compound & space group & system & functional & remark & result \\
\hline
Ta6VFe & I4/mmm & (100) surface, 8.9 Å film & r2SCAN & - & electron work function 4.73 eV \\
Ba3Ag3Al2CdGe6 & F222 & - & LDA & doubtful: it includes the strain energy of another functional's geometry & formation enthalpy -0.42 eV/atom \\
trigonal Hf$_{4}$S$_{4}$SeTe$_{3}$ & P3m1, no. 156 & yttrium substituting for hafnium (next to 3 S and 3 Se), 1/12 substitution & rVV10 & - & energy of substitution -0.73 eV \\
tetragonal Mg$_{2}$PdBi & P4/mmm, no. 123 & neutral palladium antisite on the bismuth site, 32-atom supercell, referenced to the pure elements & r2SCAN & doubtful & formation energy E$_{f}$ -1.19 eV \\
monoclinic MgCd$_{3}$Te$_{4}$ & Pm, no. 6 & vanadium substituting for cadmium (site 3 of 3), 1/12 substitution & r2SCAN & - & total spin moment m$_{s}$ of the cell 3 Bohr magnetons; maximum site-projected spin moment 2.677 Bohr magnetons \\
trigonal Li$_{2}$SrSe$_{2}$ & P-3m1, no. 164 & - & HSE06 & - & volume per atom 23.1 Å³/atom \\
monoclinic WMo$_{3}$Se$_{7}$Te & Pm, no. 6 & neutral molybdenum vacancy (next to 6 Se), supercell size: 24 atoms & LDA & - & computed energy separation between the highest filled and lowest empty states 0.000 eV \\
hexagonal Sc$_{3}$CuZn$_{3}$Si$_{2}$ & P-62m, no. 189 & - & HSE06 & doubtful: it includes the strain energy of another functional's geometry & formation enthalpy -0.63 eV/atom \\